DFT results

Q: What does r²SCAN give for the (110) surface plane of In₂NiCo [P4/mmm] (4.4 Å slab) (remark: doubtful)?
A: The workfunction is 4.4 eV.

Task: estimate the PBE result for the (010) surface of monoclinic NaOH [P21/m] (10.1 Å film).
Answer: theoretical energy gap 2.6 eV